P_Si + H near the 4H-SiC/SiO₂ interface (polar faces), in the 4H-SiC, 3.2 Å away from interface 1 with SiO₂, Si face (0001) | TASK (remark: one site in one model; the passivant doesn't stay bonded at the defect; the same calculation in HSE06 missed its lab check) | E_t − E_v (+2/0), 4H-SiC: 1.06 eV